{"compound": "Ge2InTaO6", "space_group": "P4/mmm, no. 123", "method": "r2SCAN+rVV10", "volume [Å³/atom]": 13.1}
{"compound": "YScB2O6", "space_group": "R-3, no. 148", "system": "+2% equibiaxial strain in (0001)", "method": "LDA", "hole mass (harmonic mean over directions) [m_e]": 1.590, "energy relative to the unstrained cell [meV/atom]": 7.933, "mean in-plane stress, positive in tension [GPa]": 6.043}
{"compound": "Mn2CoNiGe2", "space_group": "P-6m2, no. 187", "system": "-1% equibiaxial strain in (0001)", "method": "PBEsol", "magnetic moment [μB/atom]": 0.89}
{"compound": "Sb", "space_group": "I41/amd, no. 141", "method": "r2SCAN", "density of states within about 0.4 eV of the Fermi level [states/eV per atom]": 0.516, "highest zone-centre vibration of the computed cell [cm⁻¹]": 91.55}
{"compound": "Al4Te2SeS", "system": "2D sheet", "method": "HSE06@PBE", "calculated band gap [eV]": 2.05}
{"compound": "W4MoN5", "space_group": "P-6m2, no. 187", "system": "+1% equibiaxial strain in (0001)", "method": "LAK", "volume [Å³/atom]": 10.5}
{"compound": "TiPdSi2", "space_group": "Pmn21", "method": "LDA", "density of states within about 0.2 eV of the Fermi level [states/eV per atom]": 0.434}
{"compound": "Na3Ag2F5", "space_group": "Immm, no. 71", "system": "uniaxial strain ε = -1% along [001]", "method": "PBE", "energy relative to the unstrained cell [meV/atom]": 0.260, "uniaxial stress, positive in tension [GPa]": -0.458}
{"compound": "Li4AgInSn2", "space_group": "R-3m, no. 166", "system": "uniaxial strain ε = -0.75% along [11-20]", "method": "PBE", "mean transverse strain [%]": 0.271}
{"compound": "cubic CaTiO3", "method": "HSE06", "calculated smallest direct gap [eV]": 3.840, "measured": "CaTiO3 (orthorhombic perovskite, Pnma): smallest direct gap 3.5 eV (Gamma-Gamma, approximate)"}
{"compound": "CdHgSTe", "space_group": "P3m1", "system": "-0.5% uniaxial strain along [0001]", "method": "PBE", "lowest optical phonon at the zone centre (negative if imaginary) [cm⁻¹]": 22.82}
{"compound": "SiZrO4", "space_group": "Cmmm", "system": "at 3 GPa", "method": "PBEsol", "density [g/cm³]": 4.988, "mean distance to the nearest neighbour [Å]": 1.849, "shortest distance from Zr to another atom [Å]": 2.038, "measured": "SiZrO4 (zircon, I41/amd) at ambient pressure: density 4.69 g/cm³ (high type)"}